Calculated properties

According to rev-vdW-DF2, V_Te⁰ (3-fold site) in manganese bismuth telluride (MnBi2Te4) (space group R-3m) (28-atom supercell at +3% (0001) epitaxial strain) has a cell spin magnetic moment of 20 Bohr magnetons and a largest local magnetic moment (spin contribution) of 4.200 Bohr magnetons.

According to r2SCAN, Nb_Zr in hafnium zirconium selenide (HfZr2Se6) (space group P-3m1) (25% Nb substitution) (remark: doubtful: the moment doesn't fit the electron count, so bands are partly filled on this k-mesh) has a cell spin magnetic moment of 0.795 Bohr magnetons and a largest local magnetic moment (spin contribution) of 0.618 Bohr magnetons.

At the PBEsol level, V_Zn⁰ in ordered Cd0.5Zn0.5GeO3 (space group R3) (40-atom simulation cell) shows a cell spin magnetic moment of 2.001 Bohr magnetons and a largest local magnetic moment (spin contribution) of 0.122 Bohr magnetons.

According to PBE+D3(BJ), As_Se (site 3 of 3) in ordered In0.75Ga0.25Te0.25Se0.75 (space group P3m1) (16.7% As substitution) (remark: doubtful) has a cell spin magnetic moment of 0.156 Bohr magnetons and a largest local magnetic moment (spin contribution) of 0.037 Bohr magnetons.

According to PBEsol, V_Cd⁰ in CdCaSi2O6 (space group C2/c) (40-atom simulation cell) has a cell spin magnetic moment of 2 Bohr magnetons and a largest local magnetic moment (spin contribution) of 0.154 Bohr magnetons.

According to PBEsol, V_N⁰ (site 1 of 2) in ordered Hf0.5Ti0.5NCl (space group Pmm2) (24-atom simulation cell) (remark: doubtful: the moment doesn't fit the electron count, so bands are partly filled on this k-mesh) has a cell spin magnetic moment of 0.537 Bohr magnetons and a largest local magnetic moment (spin contribution) of 0.154 Bohr magnetons.

At the PBE level, Bi_Ge in trigermanium tetranitride (Ge3N4) (space group I-43d) (sublattice concentration 1/12) (remark: doubtful: the moment doesn't fit the electron count, so bands are partly filled on this k-mesh) shows a cell spin magnetic moment of 0.777 Bohr magnetons and a largest local magnetic moment (spin contribution) of 0.110 Bohr magnetons.

At the LDA level, V_In⁰ (site 1 of 4) in indium aluminum gallium nitride (In4AlGaN6) (space group Cm) (36-atom simulation cell) shows a cell spin magnetic moment of 2.995 Bohr magnetons and a largest local magnetic moment (spin contribution) of 0.710 Bohr magnetons.

At the PBEsol level, In_Mg (site 2 of 2) in ordered Mg0.4Zn0.6S (space group R3m) (sublattice concentration 1/8) (remark: doubtful: the moment doesn't fit the electron count, so bands are partly filled on this k-mesh) shows a cell spin magnetic moment of 0.714 Bohr magnetons and a largest local magnetic moment (spin contribution) of 0.112 Bohr magnetons.

According to rSCAN, a neutral Ga vacancy (site 1 of 2) in Ga2AlP3 (space group P3m1) (24-atom cell) (remark: doubtful) has a cell spin magnetic moment of 1.094 Bohr magnetons.

According to r2SCAN, Ca substituting for La (next to 7 Br and 2 Cl) in LaBr2Cl (space group Pm) (25% Ca) has a cell spin magnetic moment of 1 Bohr magnetons and a largest local magnetic moment (spin contribution) of 0.312 Bohr magnetons.

At the PBEsol level, a neutral Mg vacancy (site 5 of 6) in Mg6S3SeTe2 (space group Pmm2) (24-atom cell) (remark: doubtful: the moment doesn't fit the electron count, so bands are partly filled on this k-mesh) shows a cell spin magnetic moment of 0.874 Bohr magnetons and a largest local magnetic moment (spin contribution) of 0.108 Bohr magnetons.